amorphous SiO2 with 4.1 Si-CH3 per nm², N atom (in a molecule with no bond to the surface; bonded to 2 H and C; donating an H bond to O) of intact adsorbed (3-aminopropyl)triethoxysilane, coverage 0.69 per nm² by HSE06 ΔSCF on r2SCAN+rVV10 geometries (remark: not checked against measurements; one small patch, and a learned potential made the glass) => core-level N 1s binding-energy shift (relative to N bonded to 2 H and C in gaseous APTES) -1.21 eV